Q: What does r2SCAN+rVV10 give for the band of the bend of CH bonded to two C and Hf (the highest in wavenumber of 4 such; 2 modes per cell) at the reacting site after the step O-H* + Hf(MeCp)2Me(OMe) → O-Hf(MeCp)2Me* + MeOH on hydroxylated (101) face of α-cristobalite SiO2 with 4.9 OH nm⁻² present as single silanols (1.6 nm² cell) (remark: such values missed their lab check in r2SCAN+rVV10; the product may have lower forms)?
A: The ω_harm (lowest mode of the band) is 1255 cm-1 and the harmonic frequency ω of the band's highest-frequency mode is 1259 cm-1.

Q: What does r2SCAN+rVV10 give for the band of the antisymmetric C-H stretch of CH3 bonded to C (4 modes per cell) at the reacting site after the step ZnEt2 → ZnEt* + Et* on Ir(111) with no preadsorbed species (1.0 nm² cell) (remark: such values missed their lab check in r2SCAN+rVV10; noisy force constants; the product may have lower forms)?
A: The ω_harm (lowest mode of the band) is 3006 cm-1 and the harmonic frequency ω of the band's highest-frequency mode is 3054 cm-1.